[r²SCAN] Mg3CdS4 (Pmn21), (010) surface: ionization potential = 6.65 eV